Simulation summary

| crystal | symmetry | theory | remark | electron band mass [m_e] |
|---|---|---|---|---|
| ScAgTi2O6 | I-42m | DFT (r2SCAN) | doubtful | 1.50 |